Task: estimate the r2SCAN+rVV10 result for monoclinic CsRuS2 (C2/m).
Answer: nearest neighbours (Ru–S) 2.25 Å and nearest neighbours (Cs–S) 3.43 Å